Simulation summary

Formula	Symmetry	Method	Result
LaNi$_{2}$B$_{2}$C	I4/mmm, tetragonal	GGA-PBEsol	volume 11 Å³ per atom
KZnAs	P6$_{3}$/mmc, hexagonal	GGA-PBEsol	energy of formation -0.4 eV per atom
Zr2TiC3	P-3m1	GGA-PBE	density of states within about 0.2 eV of the Fermi level 0.153 states/eV per atom
ordered AgTa$_{0.5}$Nb$_{0.5}$O$_{3}$	R$\bar{3}$, rhombohedral	GGA-PBEsol	elastic Debye temperature 424.8 K